Cu2As (P4/nmm)
functional: r²SCAN+rVV10
enthalpy of formation: 0.00 eV/atom

MgMn₃SeTe₃ (C2), using the MgMn₃STe₃ cell parameters
functional: DFT-HSE06
theoretical energy band gap: 2.34 eV

ordered Zn₀.₅Cd₀.₅GeP₁.₅As₀.₅ (P1)
functional: DFT-HSE06
remark: doubtful: it includes the strain energy of another functional's geometry
enthalpy of formation: -0.20 eV/atom

CsCa2TaO5 (Immm)
functional: vdW-DF3-opt2
wavenumber of the lowest-lying optical phonon at the Brillouin zone centre (negative if imaginary): 86.93 cm⁻¹

TiGeO₄ (Cmmm), under uniaxial strain of +0.75% in the [001] direction
functional: DFT-r2SCAN
wavenumber of the lowest-lying optical phonon at the Brillouin zone centre (negative if imaginary): 138.2 cm⁻¹
Tr(κL)/3 at 300 K: 22.08 W m⁻¹ K⁻¹
κl,avg (300 K, no isotope scattering): 22.48 W m⁻¹ K⁻¹

ordered MgS₀.₅Se₀.₅ (P-4m2), using the Pt₂SSe cell parameters
functional: MN12-SX
theoretical direct band gap: 0.660 eV

Cu2CoSiSe2Te2 (C2)
functional: DFT-PBEsol
remark: not the ground state
net magnetization: 0.30 μB per atom

ZnHgSnGeP4 (I-4)
functional: DFT-HSE06
V/N: 22.5 Å3/atom